Computed values

Compound; Symmetry; System; Theory; Remark; net magnetic moment μ [μB per atom]
NbCo2; P63/mmc; -; DFT-HSE06; -; 1.4
Co5 Cu1 Ga4(101) slab; P4/mmm, tetragonal; slab thickness = 11.1 Å; DFT-HSE06; -; 0.7
RhCo; P4/mmm; (110) surface, 9.2 Å film; DFT-HSE06; doubtful: the run may have ended in a false, metastable or unconverged electronic or spin state; 1.7
Cu1 Ni4(110) slab; I4/m, tetragonal; slab thickness = 11.7 Å; HSE12s; doubtful: the cells may be in different spin or electronic states, so their differences needn't come from the stated change; 0.8